- Si vacancy with N in place of C beside it near the interface of nitrided SiO2 on the polar faces of 4H-SiC, depth 3.2 Å into 4H-SiC measured from interface 1, the (0001) Si face of 4H-SiC facing nitrided SiO2: HSE06 (remark: one site in one model; the defect moves or rebonds away from this site; its rebonding leaves an atom further out short of a bond; not checked against measurements) passivation reaction energy (negative if exothermic) exchanging atoms with N2 molecules and graphite (Fermi level at mid-gap of 4H-SiC) -2.14 eV